Au₂Ag₅ (C2/c), iridium dissolved at low concentration | r2SCAN | heat of solution of Ir: 1.42 eV | heat of solution of Ir at saturation: 1.42 eV | change of volume by one atom of Ir: -4.5 Å³ | binding energy of Ir with a vacancy: -0.06 eV
FeMn₃Si₄ (R3), iridium dissolved at low concentration | r2SCAN | heat of solution of Ir: -1.26 eV | heat of solution of Ir at saturation: 0.27 eV | change of volume by one atom of Ir: 5.5 Å³